With PW91, we obtain for HgZnS2 (P3m1) a directional harmonic mean hole mass ⟨1/mh*⟩⁻¹ of 0.195 m_e. Calculations on ZB gallium arsenide (sheared by +2.25% between the [110] and [001] axes) with PBE+D3(BJ) yield a directional harmonic mean hole mass ⟨1/mh*⟩⁻¹ of 0.064 m_e, a strain-induced change in total energy of 1.975 meV/atom and a shearing stress of 1.224 GPa. Experiment gives unstrained GaAs (F-43m) a hole mass of 0.45 m_e (300 K). With PBEsol, we obtain for HfZr3Ni4Sn4 (P-43m) a directional harmonic mean hole mass ⟨1/mh*⟩⁻¹ of 0.604 m_e, a G_VRH of 80.73 GPa, an E_VRH of 202.2 GPa, a highest Γ-point phonon frequency of the simulation cell of 236.5 cm^-1, an enthalpy of mixing ΔH_mix from the F-43m end members HfNiSn and ZrNiSn of 0.214 meV/atom and a Voigt-Reuss-Hill Poisson ratio ν_VRH of 0.253. With LAK, we obtain for Al2PSb (P-4m2) (+1.5% axial strain along [001] at fixed cross-section) a directional harmonic mean hole mass ⟨1/mh*⟩⁻¹ of 0.262 m_e, a strain-induced change in total energy of 1.927 meV/atom and a uniaxial stress σ (positive in tension) of 1.622 GPa.